Calculated properties

scalar-relativistic r²SCAN predicts that a single gas-phase pair of neutral Rb and Au atoms (lowest-energy electronic solution found, classical scattering integral over the repulsive part of the pair potential, Rb impact on Au at rest, energy as E_lab) (remark: not checked against measurements) has a nuclear stopping cross section at 143 eV of 313 eV Å², a nuclear stopping cross section at 430 eV of 611 eV Å², a nuclear stopping cross section at 1434 eV of 1170 eV Å² and a nuclear stopping cross section at 4302 eV of 1930 eV Å².
PBE0-D3(BJ)//ωB97X-D3(BJ) gives the gas-phase protolysis Ni(CH2CHCH2)Cp + HI → NiCpI + CH3CHCH2 (remark: the same calculation in ωB97M-V missed its lab check on activation energies) a H(TS) − H(separated reactants) at 298 K on the singlet (S = 0) surface of 32.0 kJ/mol.
a mean-field microkinetic model on r²SCAN+rVV10//rev-vdW-DF2 (worse than guessing on published processes) gives thermal Mo ALD on Mo(321) using sequential pulses of CpMo(CO)2(allyl), O2 and H2 (doses: 10 Pa for 2 s then 100 Pa for 10 s then 100 Pa for 10 s, with 5 s purges) (remark: this model missed its lab check; every site acts as a step edge in the model; the precursor already loosens a ligand as it lands; the model has no sink for the precursor's carbon, so any that stays limits growth; saturation is unsure, as dense layers rebuild the surface; self-limited growth, with solid MoO2 favoured) a net growth per cycle (GPC) of Mo at 200 °C of 2.8 atoms/nm² and a net growth per cycle (GPC) of Mo at 300 °C of 2.2 atoms/nm².
LAK ΔSCF on r²SCAN geometries gives an O atom (neighbours Zn at 1.90 Å (which has 5 O), Zn at 2.00 Å (4 O), In at 2.13 Å (5 O); 2.42 Å from the defect) at an O vacancy holding one H (charge -1; as H on metal; the missing O was bonded to 2 Ga and 1 Zn; nearest metals Zn at 1.4 Å, Ga at 1.4 Å, Ga at 2.0 Å, Zn at 3.4 Å and Zn at 3.7 Å) in amorphous InGaZnO4 quenched at 3 K/ps (remark: not checked against measurements; a learned potential made the glass; it may ionize in a larger cell; metals trap two of the electrons, and in HSE06 such forms are almost never as stable as charge +1; without the cell's charged background, about 0.2 eV higher per unit of positive charge) an O 1s core-level binding energy shift relative to the O average in the defect-free film of -1.19 eV.
DFT-r2SCAN predicts that an In atom (neighbours O at 2.12, 2.12, 2.12, 2.18, 2.28 and 2.62 Å; nearest metal Zn at 3.24 Å) in amorphous ternary oxide containing indium and zinc in a mole ratio of 1 to 1 (quenched, defect-free, sample ID 3) (remark: not checked against measurements; a learned potential made the glass) has an initial-state In 1s core-level binding energy shift relative to the In average in the defect-free film of 0.34 eV.
ωB97M-V//PBE0-D3(BJ) gives the gas-phase reaction W(OMe)6 + H2O → W(OH)(OMe)5 + MeOH (remark: not checked against measurements) a ΔH_rxn at 298 K of 14.9 kJ/mol, a Gibbs free energy change of the reaction at 298 K and 1 bar of 7 kJ/mol, a Gibbs free energy change of the reaction at 500 K and 1 bar of 0.0 kJ/mol and a Gibbs free energy change of the reaction at 700 K and 1 bar of -7 kJ/mol.
RPBE//r²SCAN+rVV10 predicts that the etch reaction LaF3(s) + 2 THF(g) → LaF3(THF)2(g) of bulk solid LaF3 [P-3c1] (remark: only r2SCAN+rVV10 has a lab check's verdict) has an overall energy of reaction per atom etched of 1.25 eV.
ωB97M-V/SMD//B3LYP-D4 predicts that aqueous-phase Si–H hydrolysis by H2O in the SiH(SiH3)2-H cluster model of Si (extra explicit H2O: 4, medium: pure water, mechanism: associative) (remark: this method missed its lab check; the change with temperature is unreliable) has an effective activation Gibbs energy at 80 °C (maximum rise above the lowest preceding minimum, reactants included) of 134.3 kJ/mol, a log10 of the Eyring rate constant per bond (s⁻¹) in pure water at 80 °C of -7.0, an effective activation Gibbs energy at 160 °C (maximum rise above the lowest preceding minimum, reactants included) of 149.6 kJ/mol and a log10 of the Eyring rate constant per bond (s⁻¹) in pure water at 160 °C of -5.1.
ωB97X-D3(BJ) predicts that an intermediate of the gas-phase ligand exchange RhCl(CO)2 + Zn(C2H5)2 → Rh(C2H5)(CO)2 + Zn(C2H5)Cl (singlet, with both the old and the new bonds) has a distance between the Rh and Cl atoms whose bond is broken in the reaction of 2.40 Å, a Mayer bond index of the Rh-Cl bond that the reaction cleaves of 0.48, a distance between the Zn and C atoms whose bond is broken in the reaction of 2.40 Å, a Mayer bond index of the Zn-C bond that the reaction cleaves of 0.26, a r_Rh–C (bond formed during the reaction) of 2.13 Å and a MBO of the Rh–C bond that forms in the reaction of 0.65.
ωB97M-V//ωB97X-D3(BJ) gives the gas-phase dissociation CF3CH2OCF2CHF2⁻ (in loosely held pieces) → CHF2CFOCH2CF3⁻ (as loosely held pieces) + F (parent molecule: 1,1,2,2-tetrafluoroethyl 2,2,2-trifluoroethyl ether) (remark: not checked against measurements) a ΔE of dissociation at 0 K of 2.76 eV.
r²SCAN on r²SCAN+rVV10 geometries predicts that a C atom (in CO2; bonded to 2 O, and to Si of the surface) of reacted CO2 (inserted into a surface Si-Si bond) on hydrogen-passivated Si(100)-2×1 surface with a single H on every dimer atom (θ = 0.85 nm⁻²) (remark: other products may be lower; less sure, as electrons probably drifted into a level that the hole pulls down) has a C Bader charge (core-hole state, incl. hole charge) of 0.25 e and a gain in QTAIM electron population of the adsorbate due to the core hole (exaggerates the charge transfer) of 0.54.
r²SCAN+rVV10 gives phenylphosphonic acid adsorbed on pristine Cu(111) (simulation cell cross-section 0.88 nm²) a Δμz of the cell on adsorption, with z along the outward normal and positive meaning positive end outward of 0.52 e Å, a Φ(with adsorbate) − Φ(without adsorbate) of -1.07 eV, a zero-point correction to the adsorption energy, ΔE_ZPE of -0.02 eV and an entropy change on adsorption (harmonic approximation, 250 °C, 1 bar) of -190 J/(mol K).
harmonic transition-state theory on r²SCAN+rVV10//rev-vdW-DF2 gives CH2NH(ads) → CHNH(ads) + H(ads) on Ni-terminated δ-Ni2Si(100) (axes b < a < c) (remark: the same calculation in rev-vdW-DF2 missed its lab check on barriers) a log10(k1/s⁻¹), forward step, T = 200 °C of 9.2, a log10(k1/s⁻¹), forward step, T = 300 °C of 9.9, a log10(k1/s⁻¹), forward step, T = 400 °C of 10.5, a log10(k_rev/s⁻¹) at 300 °C, per site at unit coverages of 9.4 and a log10 of the reactive sticking coefficient at 300 °C of 0.0.
ωB97M-V/C-PCM//B3LYP-D4 gives the aqueous cleavage of the Si-N bond of Si(OH)3-NHSiH3 (a cluster model of silicon nitride) by water (helped by acetic acid) (3 further explicit waters, etchant at 1 mol/L, associative path) (remark: this method missed its lab check; in ωB97M-V/SMD it lies below a neighboring minimum, so is no barrier from that side) a free energy of the hydrogen-transfer transition state TS2 with respect to the isolated reactants at 25 °C of 21.6 kJ/mol.
ωB97M(2)//PBE0-D3(BJ) predicts that the gas-phase reaction TiCl4(OH2) → TiCl4 + H2O (remark: not checked against measurements) has a BDE_298 of 30.0 kJ/mol.
rev-vdW-DF2//r²SCAN+rVV10 gives COS on partially silylated alpha-cristobalite SiO2(101) with 2.4 OSiMe3 and 2.4 OH per nm² (coverage 0.61 per nm², reacted: C2H3SO (with CH3 from the surface, on Si)) (remark: not checked against measurements; one of several forms of this termination; other products may be lower) a reactive adsorption energy relative to the gas-phase molecule (negative = exothermic) of -0.77 eV.